DFT results

compound & symmetry & theory & result \\
\hline
BiCd$_2$NaO$_4$ & I$\bar{4}$m2 & DFT (r2SCAN) & Bi quadrupolar coupling constant C$_Q$ (absolute value) 161 MHz; highest pure quadrupole resonance frequency of bismuth 26.8 MHz \\
CaLaRuY$_2$ & P4/mmm & DFT (r2SCAN) & La quadrupolar coupling constant C$_Q$ (absolute value) 8.39 MHz; highest pure quadrupole resonance frequency of lanthanum 1.80 MHz; EFG V$_{zz}$ (Y) -10.4 ×10²¹ V/m²; yttrium electric field gradient (EFG) asymmetry parameter 0.10; EFG V$_{zz}$ (Ru) 1.15 ×10²¹ V/m²; ruthenium electric field gradient (EFG) asymmetry parameter 0.00 \\
LiUI4Br2 & C2/m & r²SCAN+rVV10 & I quadrupolar coupling constant C$_Q$ (absolute value) 268 MHz; highest pure quadrupole resonance frequency of iodine 74.4 MHz; EFG V$_{zz}$ (Br) -8.01 ×10²¹ V/m²; bromine electric field gradient (EFG) asymmetry parameter 0.93; Br quadrupolar coupling constant C$_Q$ (absolute value) 59.8 MHz; highest pure quadrupole resonance frequency of bromine 33.9 MHz \\
AlBiSe$_5$Sr$_2$ & Cmc2$_1$ & r²SCAN+rVV10 & Al quadrupolar coupling constant C$_Q$ (absolute value) 4.48 MHz; highest pure quadrupole resonance frequency of aluminum 1.31 MHz \\
C$_2$Ca$_2$Ni & C2/c & DFT (r2SCAN) & Ni quadrupolar coupling constant C$_Q$ (absolute value) 19.3 MHz; highest pure quadrupole resonance frequency of nickel 9.69 MHz; EFG V$_{zz}$ (C) -3.71 ×10²¹ V/m²; carbon electric field gradient (EFG) asymmetry parameter 0.10 \\
CoNiZn4 & Cmmm & DFT (r2SCAN) & Ni quadrupolar coupling constant C$_Q$ (absolute value) 12.8 MHz; highest pure quadrupole resonance frequency of nickel 6.66 MHz \\
CaAuZn2Ga & Imm2 & DFT (r2SCAN) & Ga quadrupolar coupling constant C$_Q$ (absolute value) 9.79 MHz; highest pure quadrupole resonance frequency of gallium 5.35 MHz \\
Zn2MnSbO6 & P1 & r²SCAN+U & Sb quadrupolar coupling constant C$_Q$ (absolute value) 116 MHz; highest pure quadrupole resonance frequency of antimony 34.8 MHz \\
C$_3$N$_6$SrTh & R3 & DFT (r2SCAN) & Th quadrupolar coupling constant C$_Q$ (absolute value) 2247 MHz; highest pure quadrupole resonance frequency of thorium 674 MHz; EFG V$_{zz}$ (C) -4.06 ×10²¹ V/m²; carbon electric field gradient (EFG) asymmetry parameter 0.09 \\
CrO$_6$V$_2$ & P4$_2$/mnm & r²SCAN+U & V quadrupolar coupling constant C$_Q$ (absolute value) 4.80 MHz; highest pure quadrupole resonance frequency of vanadium 1.00 MHz \\
LaRh$_4$Sb$_3$Sr$_2$ & P$\bar{4}$m2 & DFT (r2SCAN) & La quadrupolar coupling constant C$_Q$ (absolute value) 121 MHz; highest pure quadrupole resonance frequency of lanthanum 26.0 MHz \\
NiPu$_2$RbS$_4$ & Cmcm & DFT (r2SCAN) & Ni quadrupolar coupling constant C$_Q$ (absolute value) 23.0 MHz; highest pure quadrupole resonance frequency of nickel 12.8 MHz \\
CrGeS$_3$ & P2$_1$/m & r²SCAN+rVV10 & Ge quadrupolar coupling constant C$_Q$ (absolute value) 13.4 MHz; highest pure quadrupole resonance frequency of germanium 2.19 MHz \\
AlCa$_2$CuIr & Imm2 & DFT (r2SCAN) & Cu quadrupolar coupling constant C$_Q$ (absolute value) 44.3 MHz; highest pure quadrupole resonance frequency of copper 23.0 MHz; EFG V$_{zz}$ (Al) 3.89 ×10²¹ V/m²; aluminum electric field gradient (EFG) asymmetry parameter 0.57; Al quadrupolar coupling constant C$_Q$ (absolute value) 13.8 MHz; highest pure quadrupole resonance frequency of aluminum 3.92 MHz \\
Mg3HfZr2N6 & C2/m & DFT (r2SCAN) & Zr quadrupolar coupling constant C$_Q$ (absolute value) 9.19 MHz; highest pure quadrupole resonance frequency of zirconium 2.75 MHz \\
trigonal Zn₂RbCsSb₂ & No. 164 & r²SCAN+rVV10 & Rb quadrupolar coupling constant C$_Q$ (absolute value) 9.67 MHz; highest pure quadrupole resonance frequency of rubidium 4.84 MHz; EFG V$_{zz}$ (Zn) 11.3 ×10²¹ V/m²; zinc electric field gradient (EFG) asymmetry parameter 0.00; Zn quadrupolar coupling constant C$_Q$ (absolute value) 33.3 MHz; highest pure quadrupole resonance frequency of zinc 9.98 MHz \\